{"formula": "gas-phase reaction TiH3 → TiH2 + H", "xc": "PBE0-D3(BJ)", "Ti-L bond length in the reactant (L = leaving ligand, bound through H) [Å]": 1.731, "total Wiberg-Mayer bond index to the leaving ligand": 0.86, "relaxed force constant of the breaking bond [N/m]": 162, "sum of Bader atomic charges over the leaving ligand in the reactant [e]": -0.55, "electronic dissociation energy to frozen fragments [kJ mol⁻¹]": 250}
{"formula": "IGZO (InGaZnO4)", "sg": "No. 10", "case": "zinc vacancy, Ga and Zn ordered in rows, charge +1, spin 1/2, about C1 symmetry, nucleus: In with 6 O at 2.15 to 2.23 Å, 4.69 Å from the atom with the most spin", "xc": "r2SCAN on HSE06 geometries", "remark": "the state is in doubt", "¹¹⁵In nuclear quadrupole coupling constant [MHz]": 184, "Voronoi spin population of the atom [electrons]": 0.000}
{"formula": "alpha-quartz SiO2", "sg": "P3221", "case": "Ge on Si's site next to a vacancy of Si, charge 0, atom: Ge with 4 O at 1.72 to 1.81 Å, part of the defect", "xc": "DFT (r2SCAN)", "ground-state q_Bader(Ge) [e]": 2.55}
{"formula": "amorphous Ga2O3 containing an F_i defect", "case": "fluoride site at q = -1, F–Ga bond lengths 1.89 and 2.07 Å, Fermi level at the CBM, referenced to ½F2", "xc": "HISS", "remark": "a learned potential made the glass; not checked against measurements; one site in one model", "E^f (q = -1) [eV]": -4.29}
{"formula": "gaseous InMe2(OH)⁻", "case": "doublet, anion of: hydroxodimethylindium", "xc": "ωB97X-D3(BJ)", "stockholder (Hirshfeld) charge on In [e]": 0.14, "least positive Hirshfeld (stockholder) charge on one coordinated methyl group [e]": -0.36, "most positive Hirshfeld partial charge among the CH3 ligands [e]": -0.34, "Hirshfeld charge on the OH ligand [e]": -0.44, "Hirshfeld spin population ρ_spin(In)": 0.72, "minimum Hirshfeld spin population of an individual coordinated methyl group": 0.10}
{"formula": "e + C2F5CH2OH → H + CF3CF2CHOH+ + 2e (dissociative ionization, gas phase)", "case": "parent molecule: 2,2,3,3,3-pentafluoro-1-propanol", "xc": "r2SCAN-D4//ωB97X-D3(BJ)", "thermodynamic energy threshold E_thr at 0 K [eV]": 12.07}
{"formula": "a-InGaZnO (In:Ga:Zn = 1:3:6)", "case": "O atom (bonded to 1 In, 1 Ga and 1 Zn; 3.67 Å from the defect) at an O vacancy (charge 0; the missing O was bonded to 1 In, 1 Ga and 1 Zn; nearest metals Ga at 1.7 Å, In at 1.8 Å, Zn at 2.5 Å, Zn at 3.3 Å and Zn at 3.5 Å)", "xc": "LAK on r2SCAN geometries", "remark": "such values missed their lab check; a learned potential made the glass", "¹⁷O quadrupole coupling C_Q (eQV_zz/h) [MHz]": 4.66}
{"formula": "molybdenum (Mo)", "sg": "No. 229", "case": "solute element Al at the (110)-oriented free surface, stepped (5 4 -1) surface without reconstruction, 11.5 Å terraces, step edges parallel to [1-11] and decorated with Al adatoms 8.1 Å apart", "xc": "DFT (PBEsol)", "vertical distance above the unrelaxed step edge [Å]": -0.17, "Δx from the unrelaxed step edge (+x towards the lower terrace) [Å]": 2.45, "minimum Al-Mo distance [Å]": 2.59}
{"formula": "vacuum-separated HfO2 (011) slab containing 8 cation planes and constructed from the non-centrosymmetric orthorhombic structure (space group Pca2_1)", "case": "37 Å² surface cell with 1 O chemisorbed on each side in a peroxide configuration, polar along [001]", "xc": "HSE06 on r2SCAN+rVV10 geometries", "remark": "not checked against measurements; it may have no barrier to the lower form; only metastable; the k-mesh can miss a band edge", "electron affinity from the bulk CBM at the positive polar surface [eV]": 0.48, "E_ea relative to the bulk conduction-band edge (negatively polarised face) [eV]": 1.73}
{"formula": "180° domain wall of (100) orientation in Hf0.5Zr0.5O2 in its polar orthorhombic Pca2_1 structure", "case": "with the tetragonal pattern kept and the polar layers in register, cations ordered in planes that alternate along a", "xc": "HSE06 on r2SCAN+rVV10 geometries", "remark": "not checked against measurements", "domain wall formation energy per unit area [mJ/m²]": 192.6, "coherent domain-wall motion barrier per step, with O kept in its cation tetrahedron [mJ/m²]": 115.9}
{"formula": "isolated Mo(ads) on biaxially strained Ta(110) (ε = −1.5%, compressive)", "xc": "transition-state theory on r2SCAN+rVV10", "remark": "not checked against measurements", "per-path rate constant for hopping in the lowest-barrier direction at 25 °C [s⁻¹]": 600, "per-path rate constant for hopping in the lowest-barrier direction at 100 °C [s⁻¹]": 53000, "per-path rate constant for hopping in the lowest-barrier direction at 250 °C [s⁻¹]": 8.7e+06, "per-path rate constant for hopping in the lowest-barrier direction at 400 °C [s⁻¹]": 1.5e+08}
{"formula": "unsupported (101) nanosheet comprising 8 cationic layers of t-ZrO2 (P42/nmc)", "case": "indexed with a = 3.6 Å, b = 3.6 Å, c = 5.2 Å, 4 × (O → 2 F) per 45 Å² surface cell on each side", "xc": "r2SCAN+rVV10", "remark": "not checked against measurements; it may have no barrier to the lower form; only metastable", "mean bond length of F bound to 1 cation (at the face with the lower vacuum level) [Å]": 1.90, "mean Bader charge of F bound to 1 cation (at the face with the lower vacuum level) [e]": -0.66, "⟨M–F⟩ bond length of 2-coordinated F at the lower-vacuum-level termination [Å]": 2.14, "average QTAIM atomic charge of F coordinated to 2 cations at the surface with the lower vacuum level [e]": -0.75, "⟨M–F⟩ bond length of 3-coordinated F at the lower-vacuum-level termination [Å]": 2.22, "average QTAIM atomic charge of F coordinated to 3 cations at the surface with the lower vacuum level [e]": -0.78}
{"formula": "gas-phase addition reaction of WOF4 with HCl giving W(OH)ClF4", "xc": "transition-state theory with Eckart tunneling on ωB97M-V//ωB97X-D3(BJ)", "remark": "not checked against measurements; may be far slower at low pressure", "log10 of the reaction efficiency k/k_coll at 100 °C in the high-pressure limit": -15.5, "log10 of the reaction efficiency k/k_coll at 200 °C in the high-pressure limit": -13.1, "log10 of the reaction efficiency k/k_coll at 300 °C in the high-pressure limit": -11.5, "log10 of the reaction efficiency k/k_coll at 400 °C in the high-pressure limit": -10.3}
{"formula": "the reaction P(CH3)3* → P(CH3)2* + CH3* on Al-terminated θ-CuAl2(001)", "xc": "optB88-vdW//rev-vdW-DF2", "remark": "the same calculation in rev-vdW-DF2 missed its lab check", "intrinsic activation energy of the surface step, from the adsorbed reactant [eV]": 1.61, "E_a,app (from the gas-phase reactant) [eV]": 0.39}
{"formula": "a free-standing (100) film of 8 cation layers cut from polar orthorhombic (Pca21) Hf0.5Zr0.5O2", "case": "polar axis c, Hf and Zr in alternate planes, with 2 H2O taken up on each face per 26 Å² cell", "xc": "r2SCAN+rVV10", "remark": "not checked against measurements; sensitive to the arrangement of H; the k-mesh can miss a band edge", "ionization energy I at the face with positive polarization charge [eV]": 6.03, "ionization potential of the negatively polarized surface [eV]": 6.47, "electron affinity (positive polarization face) [eV]": 1.60, "electron affinity (EA) on the face with negative polarisation charge [eV]": 2.03, "calculated energy band gap (counting any surface states) [eV]": 4.4}
{"formula": "coherently strained Ni on Ag(110)", "xc": "r2SCAN+rVV10", "equibiaxial mismatch strain ε_xx = ε_yy relative to the film's own fcc (110) (tensile > 0) [%]": 17.6}